First-principles data

## trigonal Ti₃GaN₄ (#156)
SevenNet-l3i5 (machine-learned potential) results
mean atomic volume: 12.1 Å3/atom

## trigonal Mg₄GeSiO₈ (#156), (101̄0) in-plane biaxial strain of +2.25%
SevenNet-l3i5 (machine-learned potential) results
mean atomic volume: 11.4 Å3/atom

## orthorhombic BaSrHf₂O₆ (#44)
DFT (PBEsol) results
mean atomic volume: 13.9 Å3/atom

## tetragonal GaScAl₂O₆ (#121)
DFT (PBEsol) results
mean atomic volume: 9.3 Å3/atom

## monoclinic MgCd₂CoO₄ (#8), -1.5% [001] uniaxial strain
DFT (PBEsol) results
mean atomic volume: 13.7 Å3/atom

## Hf3SnO8 (P-43m), at 5 GPa
DFT (LDA) results
mean atomic volume: 10.4 Å3/atom

## Sc2AlGaO6 (R3), +1.2% biaxial strain in the (0001) plane
DFT (PBE) results
mean atomic volume: 10.7 Å3/atom

## SnPbCd2Zn4Te8 (Pm), +2.4% biaxial strain in the (010) plane
PET-MAD-S 1.6 (machine-learned potential) results
mean atomic volume: 33.8 Å3/atom